DFT results

RuIrS4 (P2_1/c) | DFT (r2SCAN) | product of resistivity and electron mean free path along the least favourable axis: 34.8 ×10⁻¹⁶ Ω m² | spin polarization of the current: 9 %
Pd2Au2Al (I4/mmm) | DFT (r2SCAN) | average volume per atom: 16 Å3/atom
Y2Ni7 (R-3m) | DFT (r2SCAN) | mean Bader charge on yttrium atoms: 1.62 e | mean Bader charge on nickel atoms: -0.46 e
weberite-type Ag2NiCrF7 | r2SCAN+U | effective hole mass parallel to a: 5.4 m0 | hole effective mass along [010]: 8.9 m0 | hole eff. mass (c direction): 12 m0
Ta4Nb5Au (P4/mmm) | DFT (r2SCAN) | avg. Bader vol. (Ta): 18.6 Å³ | avg. Bader vol. (Nb): 16.7 Å³ | avg. Bader vol. (Au): 21.9 Å³
Sc6C2S (P-31m) | DFT (r2SCAN) | average volume per atom: 19 Å3/atom
C12H12Na2O14Rb2 (P-1) | r2SCAN+rVV10 | first-neighbor distance r(H–O): 0.98 Å | first-neighbor distance r(H–C): 1.09 Å | first-neighbor distance r(C–O): 1.23 Å | first-neighbor distance r(Na–O): 2.30 Å | first-neighbor distance r(Rb–O): 2.79 Å
Ca3Al2P4 (C2/c) | r2SCAN shifted to the HSE06 gap | calculated absorption onset relative to the band gap: 0.71 eV | direct absorption edge (α = 10 μm⁻¹): 2.92 eV | direct-transition absorption coefficient α(589 nm): 0.019 per μm | limiting efficiency of a 0.5-micrometre-thick solar cell based on the direct absorption spectrum: 8.6 %
VCoNi (Cmcm) | DFT (r2SCAN) | zz component of the V electric-field-gradient tensor in its principal axis system: -1.15 ×10²¹ V/m² | V quadrupolar asymmetry parameter ηQ: 0.35 | magnitude of CQ(V): 1.45 MHz | highest zero-field quadrupole resonance frequency of the V nuclei: 0.306 MHz | zz component of the Co electric-field-gradient tensor in its principal axis system: 3.09 ×10²¹ V/m² | Co quadrupolar asymmetry parameter ηQ: 0.45
MgZrIr4Zn2 (P4/mmm) | DFT (r2SCAN) | small-sphere absorption in water over the 400–700 nm range: 13 μm²/μm³ | small-sphere absorption in water over the 700–1350 nm range: 7.1 μm²/μm³
Ni5ZnSe (P4/mmm) | DFT (r2SCAN) | mean Bader charge on nickel atoms: 0.03 e | mean Bader charge on zinc atoms: 0.33 e | mean Bader charge on selenium atoms: -0.47 e
ScTi3Fe8 (R3m) | DFT (r2SCAN) | bulk modulus: 137 GPa